CdCu2SiTeS3 (Cm)
functional: r2SCAN
atomic volume: 21.1 Å3/atom

ZnNdSbO (P4/nmm)
functional: HSE06+D3
atomic volume: 19.7 Å3/atom